{"compound": "orthorhombic tantalum iron boride (TaFeB2)", "space_group": "Pnma", "method": "r²SCAN", "tantalum 5d occupation number per atom": 3.9, "occupied Ta 5d band center relative to the Fermi level [eV]": -3.88, "iron 3d occupation number per atom": 6.7, "occupied Fe 3d band center relative to the Fermi level [eV]": -2.92, "boron 2p occupation number per atom": 2.7, "occupied B 2p band center relative to the Fermi level [eV]": -5.16}
{"compound": "monoclinic indium tin selenide (InSn5Se6)", "space_group": "C2/m", "method": "r2SCAN+rVV10", "indium 5s occupation number per atom": 1.5, "occupied In 5s band center relative to the Fermi level [eV]": -4.23, "indium 5p occupation number per atom": 1.4, "tin 5s occupation number per atom": 1.9, "occupied Sn 5s band center relative to the Fermi level [eV]": -6.24, "tin 5p occupation number per atom": 1.8}
{"compound": "tetragonal titanium zinc antimonide (TiZnSb)", "space_group": "P4/nmm", "method": "r²SCAN", "titanium 3d occupation number per atom": 3.1, "occupied Ti 3d band center relative to the Fermi level [eV]": -1.49, "zinc 3d occupation number per atom": 10, "occupied Zn 3d band center relative to the Fermi level [eV]": -7.52, "antimony 5s occupation number per atom": 1.7, "occupied Sb 5s band center relative to the Fermi level [eV]": -9.71}
{"compound": "Na2AgGdBr6", "space_group": "C2", "method": "r2SCAN+rVV10", "silver 4d occupation number per atom": 9.9, "silver 4d band centre (filled states only, valence band top at zero) [eV]": -1.95, "gadolinium 5d occupation number per atom": 1.7, "gadolinium 4f occupation number per atom": 7.1, "gadolinium 4f band centre (filled states only, valence band top at zero) [eV]": -4.55, "bromine 4p occupation number per atom": 5.5}
{"compound": "triclinic iron fluorosulfate", "space_group": "P-1", "method": "r2SCAN+U", "fluorine 2p occupation number per atom": 5.7, "fluorine 2p band centre (filled states only, valence band top at zero) [eV]": -3.26}
{"compound": "monoclinic La-Ga compound La5Ga", "space_group": "C2/m", "method": "r²SCAN", "gallium 4p occupation number per atom": 1.9, "occupied Ga 4p band center relative to the Fermi level [eV]": -1.61}
{"compound": "Mg2Zn5Ga4", "space_group": "Immm", "method": "r²SCAN", "zinc 3d occupation number per atom": 10, "occupied Zn 3d band center relative to the Fermi level [eV]": -7.95, "gallium 4s occupation number per atom": 1.4, "occupied Ga 4s band center relative to the Fermi level [eV]": -6.41, "gallium 4p occupation number per atom": 2.9, "occupied Ga 4p band center relative to the Fermi level [eV]": -3.64}
{"compound": "rhombohedral BaZn(CO3)2", "space_group": "R-3", "method": "r²SCAN", "barium 5p occupation number per atom": 6.0, "barium 5p band centre (filled states only, valence band top at zero) [eV]": -10.48, "zinc 3d occupation number per atom": 10, "zinc 3d band centre (filled states only, valence band top at zero) [eV]": -3.91, "carbon 2p occupation number per atom": 1.4, "carbon 2p band centre (filled states only, valence band top at zero) [eV]": -5.96}